- Si$_{2}$SeS$_{3}$ (No. 17): r2SCANh calculated energy gap 3.8 eV